Within r2SCAN, an arsenic-for-cadmium substitution (As_Cd) in wurtz-stannite CdAg2SiS4 (1 of 4 replaced) is found to have a lattice constant a of 7.886 Å, a lattice parameter b of 6.873 Å, a c lattice constant of 6.604 Å, a mean dopant–neighbour distance over the 4 closest atoms of 2.660 Å and a relative change in mean atomic volume of 0.559 %.